{"compound": "Hf", "space_group": "P63/mmc", "system": "Os replacing Hf at the I_2 fault, (0001) plane,", "method": "RPBE on r2SCAN geometries", "remark": "not checked against measurements; a lower structure may be missing", "segregation energy (on the site nearest the fault plane, negative if bound) [eV]": 0.004, "segregation energy (on the lowest site near the fault, negative if bound) [eV]": -0.167}
{"compound": "Pd substituting for one Ni atom at a depth of 1.4 Å in Al-terminated NiAl(100)", "method": "r2SCAN+rVV10 on rescaled rev-vdW-DF2 geometries", "remark": "the same calculation in rev-vdW-DF2 missed its lab check on pure metals", "segregation energy (from the like site 4.3 Å deep, negative if this site is favored) [eV]": 0.01}